DFT results

Q: What does LDA give for AgCuAl₂Se₄ (space group I4̄2m, tetragonal)?
A: The computed bandgap is 0.55 eV.

Q: What does r²SCAN give for CsZn₂BO₃Cl₂ (space group R32, rhombohedral) (-1% biaxial strain in the (0001) plane)?
A: The wavenumber of the lowest-lying optical phonon at the Brillouin zone centre (negative if imaginary) is 33.14 1/cm.

Task: estimate the LDA result for RhSn2 (space group Fm-3m) (remark: doubtful).
Answer: N(E) within ~0.4 eV of EF 0.419 states/eV per atom

Q: What does WC give for AuCuHgSnS₄ (space group I4̄, tetragonal)?
A: The V/N is 22.6 Å3/atom.

Task: estimate the PET-OMat-S (machine-learned potential) result for Sc6RhP2 (space group P-62m).
Answer: formation enthalpy -0.90 eV atom⁻¹

Q: What does vdW-DF-cx give for Cs₂LiAlCl₆ (space group Fm3̄m, cubic) (+2.25% biaxial strain in the (111) plane, other dimensions held)?
A: The strain energy is 5.373 meV per atom and the average in-plane stress (σxx + σyy)/2 (tensile > 0) is 1.449 GPa.

Q: What does PBEsol give for In₅AlP₃As₃ (space group P3m1, trigonal)?
A: The C13 is 35.67 GPa, the C33 is 119.3 GPa, the C44 is 27.36 GPa, the Poisson's ratio (Voigt–Reuss–Hill average) is 0.289, the empirically estimated Vickers hardness is 4.707 GPa and the longitudinal wave velocity of the polycrystalline aggregate is 4.620 km s⁻¹.

Task: estimate the MS0 result for DyPtSb (space group F-43m).
Answer: computed bandgap 0.00 eV

Task: estimate the HSE06 result for CsKH₂I₄ (space group I422, tetragonal).
Answer: V/N 40.6 Å3/atom

Task: estimate the LDA result for AgNi₂Co₃ (space group P4/mmm, tetragonal).
Answer: magnetization M 1.05 μB/atom

Task: estimate the HSE06 result for KNaAu₂Se₂ (space group Amm2, orthorhombic).
Answer: formation enthalpy -0.75 eV atom⁻¹

Task: estimate the HSE06 result for SrNiP (space group P-6m2).
Answer: B0 84 GPa

Task: estimate the PET-MAD-S 1.6 (machine-learned potential) result for HfPb₃O₈ (space group Immm, orthorhombic).
Answer: highest Γ-point phonon frequency of the simulation cell 705.4 1/cm

Q: What does PBEsol give for Al₂PAs (space group P4̄m2, tetragonal) (-1% biaxial strain in the (110) plane)?
A: The strain energy is 1.632 meV per atom and the average in-plane stress (σxx + σyy)/2 (tensile > 0) is -1.207 GPa.

Task: estimate the r²SCAN result for Rb₂Mg₂AsSb (space group P4mm, tetragonal).
Answer: V/N 31.4 Å3/atom

Task: estimate the BEEF-vdW result for spinel MgGa₂O₄ (space group Fd3̄m, cubic).
Answer: computed bandgap 3.18 eV